Simulation summary

Compound & Space group & System & Theory & Density of electronic states g(E) within roughly 0.2 eV on either side of the Fermi level [states/eV per atom] \\
\hline
(1 1 1)-oriented elemental silver surface & - & 12.0 Å film & LDA & 0.291 \\
(1 1 0)-oriented Ag1 Li2 Pb1 surface & F-43m, cubic & 4.7 Å film & PBEsol & 0.444 \\
Fe1 Pd1 Si2 Zr1 & I-4m2, tetragonal & - & PBEsol & 0.552 \\
(11-20)-oriented Ag2 Ba1 Ga1 surface & R-3m, rhombohedral & 9.1 Å film & PBEsol & 0.744 \\